## titanium ruthenium telluride (TiRuTe) in F4̄3m, +4.5% (111) biaxial strain, out-of-plane dimension fixed
GGA-PBEsol results
hole mass (harmonic mean over directions): 0.574 m_e
energy relative to the unstrained cell: 75.20 meV/atom
mean in-plane stress, positive in tension: 12.77 GPa

## CdPb3O4, sheet
GGA-PBEsol results
remark: doubtful
hole mass (harmonic mean over directions): 2.525 m_e

## In₄BP₅ in Cm, +2% (001) biaxial strain, out-of-plane dimension fixed
GGA-PBE results
hole mass (harmonic mean over directions): 0.094 m_e
energy relative to the unstrained cell: 8.085 meV/atom
mean in-plane stress, positive in tension: 2.796 GPa

## rubidium bismuth arsenide (Rb₆BiAs) in P4/mmm, under an applied pressure of 4.5 GPa
PBE+D3 results
hole mass (harmonic mean over directions): 0.773 m_e

## lead mercury sulfide (PbHgS₂) in I4/mcm
GGA-PBE results
remark: doubtful: the gap is so narrow that the bands may be inverted
hole mass (harmonic mean over directions): 0.419 m_e

## α-NaAlO₂, (0001) plane strained biaxially by +1.2%
GLLB-SC results
hole mass (harmonic mean over directions): 2.949 m_e

## Cd₆ZnSeTe₆ in Cm
GGA-PBE results
hole mass (harmonic mean over directions): 0.137 m_e

## GaB₇N₈ in Imm2
r²SCAN+D3(BJ) results
hole mass (harmonic mean over directions): 0.785 m_e

## ordered YSc₀.₅In₀.₅N₂ in I4̄m2
MS2 results
hole mass (harmonic mean over directions): 0.511 m_e

## ordered Cd₀.₅Zn₀.₅Ga₂O₄ in C2/m
GGA-PBE results
remark: doubtful
hole mass (harmonic mean over directions): 1.665 m_e

## CdZnGeO₄ in Pmma
GGA-PBEsol results
remark: doubtful
hole mass (harmonic mean over directions): 3.032 m_e

## ordered GaSe₀.₆₂₅S₀.₃₇₅ in Cm
r²SCAN+rVV10 results
hole mass (harmonic mean over directions): 0.380 m_e

## CdSnSTe in P3m1
GGA-PBEsol results
hole mass (harmonic mean over directions): 0.356 m_e

## indium gallium aluminum nitride (InGa₂Al₃N₆) in P3m1, sheared by +3.38% between the [11̄00] and [0001] axes
GGA-PBEsol results
hole mass (harmonic mean over directions): 0.669 m_e
energy relative to the unstrained cell: 3.378 meV/atom
shear stress: 2.762 GPa

## magnesium tin sulfide (Mg₂SnS₃) in P3̄m1
GGA-PBEsol results
hole mass (harmonic mean over directions): 0.437 m_e
shear modulus (Hill average): 39.69 GPa
Young's modulus (Hill average): 100.5 GPa
elastic constant C11: 115.8 GPa
elastic constant C12: 42.78 GPa

## ordered Cd₀.₂₅Zn₀.₇₅S₀.₅Se₀.₅ in P3m1, -3.6% (0001) biaxial strain, out-of-plane dimension fixed
WC results
hole mass (harmonic mean over directions): 0.325 m_e
energy relative to the unstrained cell: 29.53 meV/atom
mean in-plane stress, positive in tension: -6.272 GPa

## Sn3ICl5, sheet
GGA-PBEsol results
hole mass (harmonic mean over directions): 1.773 m_e

## ZrGeSiO₆ in P2
mBJ results
remark: doubtful
hole mass (harmonic mean over directions): 3.930 m_e

## ordered ScGa₀.₅Al₀.₅O₃ in P6̄m2, under an applied pressure of 8 GPa
LDA results
hole mass (harmonic mean over directions): 1.077 m_e

## ordered Ga₀.₈Al₀.₂P₀.₂As₀.₈ in Cm, (001) plane strained biaxially by +1.5%
GGA-PBEsol results
hole mass (harmonic mean over directions): 0.117 m_e
energy relative to the unstrained cell: 4.144 meV/atom
mean in-plane stress, positive in tension: 1.962 GPa

## tetragonal perovskite PbTiO₃, (110) plane strained biaxially by -2.4%
GGA-PBE results
hole mass (harmonic mean over directions): 0.545 m_e
energy relative to the unstrained cell: 8.954 meV/atom
mean in-plane stress, positive in tension: -4.280 GPa

## barium calcium tungsten oxide (Ba₂CaWO₆) in I4/m, (110) plane strained biaxially by -1.2%
GGA-PBE results
remark: doubtful
hole mass (harmonic mean over directions): 2.225 m_e

## ordered HfGe₀.₅Si₀.₅O₄ in Pm
GGA-PBEsol results
hole mass (harmonic mean over directions): 1.746 m_e

## ScGe₂SbTe₅ in P3m1
PBE+D2 results
hole mass (harmonic mean over directions): 0.116 m_e